Simulation summary

- PdTl in P6$_3$/mmc: the RPA on formation and cohesion (on PBEsol's orbitals) atomisation energy per atom within the random phase approximation (RPA) 3.02 eV/atom, E$_f$ (RPA) -0.19 eV/atom
- Rh$_3$H$_8$ in I4/mmm: the RPA on formation and cohesion (on PBE's orbitals) atomisation energy per atom within the random phase approximation (RPA) 3.08 eV/atom, E$_f$ (RPA) 0.11 eV/atom
- B2 PdIn: the RPA on formation and cohesion (on PBEsol's orbitals) atomisation energy per atom within the random phase approximation (RPA) 3.54 eV/atom
- CaHg$_2$Sb in Cmcm: the RPA on formation and cohesion (on PBEsol's orbitals) atomisation energy per atom within the random phase approximation (RPA) 1.68 eV/atom, E$_f$ (RPA) -0.46 eV/atom